1. Sc4H11F (#8): PET-MAD-S 1.6 (machine-learned potential) formation energy -0.85 eV per atom
2. Al2TeSe2 (#1), keeping the Ga2TeSe2 lattice: AM05 (remark: doubtful) mean electron effective mass 0.40 electron masses